First-principles data

A neutral carbon-site vacancy (V<sub>C</sub>) in tetragonal NiCo<sub>2</sub>ScC (space group P4/mmm, #123) (30-site supercell, all Δμ = 0 relative to the elemental phases) was studied in PET-OMat-S (machine-learned potential), where its defect formation enthalpy ΔH<sub>f</sub> equals -0.25 eV. Within PET-OMat-S (machine-learned potential), Mn8CoNi3Al4 (space group P-43m) is found to have a Hill-averaged shear modulus G<sub>H</sub> of 77.31 GPa, an aggregate Young's modulus Y (VRH) of 191.3 GPa, a highest Γ-point phonon frequency of the simulation cell of 359.5 cm-1, a Hill-averaged Poisson ratio of 0.237, a polycrystalline longitudinal elastic wave velocity v<sub>l</sub> of 5.750 km/s and a speed of sound (shear waves, polycrystal) of 3.376 km/s. Ruddlesden–Popper TiPrNaO<sub>4</sub> was studied in PBEsol, where its net magnetization equals 0.28 Bohr magnetons per atom. Within HSE06, Sn substituting for As (site 2 of 3) in Ga5Al2PAs6 (space group I-4m2) (1 in 12) (remark: doubtful: the cell isn't fully relaxed) is found to have an energy of substitution of 1.95 eV. An atomically thin sheet of monoclinic PtTaS<sub>2</sub>Se<sub>2</sub> (space group Cm, #8) (3 layers thick) was studied in LDA (remark: doubtful), where its vacuum work function equals 5.01 eV. Within PBEsol+D3(BJ), monoclinic CaB<sub>2</sub>N<sub>3</sub>H<sub>13</sub> (space group P2<sub>1</sub>/c, #14) (remark: doubtful: it includes the strain energy of another functional's geometry) is found to have a formation energy per atom of -0.50 eV per atom. A neutral oxygen-site vacancy (V<sub>O</sub>) (next to 1 Sc and 1 Ti) in trigonal Ti<sub>2</sub>ScBa<sub>3</sub>O<sub>9</sub> (space group P-3m1, #164) (calculated in a cell of 30 atoms) was studied in PBEsol+U (remark: doubtful), where its net spin magnetisation per cell equals 0.000 μ_B. Within r²SCAN, a neutral strontium-on-barium antisite (Sr<sub>Ba</sub>) in cubic PdSr<sub>2</sub>Ba<sub>6</sub> (space group Fm-3m, #225) (calculated in a cell of 36 atoms) is found to have an average outward relaxation of the first-neighbor shell around the defect of -0.018 Å and a largest atomic shift in the host crystal of 0.042 Å.